Q: What does HSE06 give for C on O's site next to La on Zr's site in HfZrO4 [Pc] (polar orthorhombic phase, Hf and Zr in alternate (001) planes, charge 0, spin 1/2, on the O site with 1 Hf and 2 Zr at a mean 2.11 Å, about C1 symmetry, nucleus: Zr with 7 O at 2.00 to 2.45 Å and 1 C at 2.18 Å, 2.18 Å from the atom with the most spin) (remark: the isotropic part lacks core polarization)?
A: The ⁹¹Zr dipolar hyperfine term T (A∥ = a_iso + 2T) is -4.19 MHz.

Q: What does PBEsol on HSE06 geometries give for a calcium–hydrogen defect pair (Ca_Ga–H_i) in alpha-GaN (charge +1, spin 1/2, about C1 symmetry, nucleus: Ga with 4 N at 1.93 to 1.95 Å, 4.69 Å from the atom with the most spin) (remark: the isotropic part lacks core polarization)?
A: The Fermi contact term for ⁶⁹Ga is -15.6 MHz and the dipolar hyperfine coupling T(⁶⁹Ga) (A∥ = A_iso + 2T) is 2.66 MHz.